First-principles data

Formula  Symmetry  Functional  Mixing energy relative to HfMo2O8 and ZrMo2O8 in the C2/c structure [meV/atom]
Mo4ZrHfO16  C2, monoclinic  DFT (PBEsol)  0.116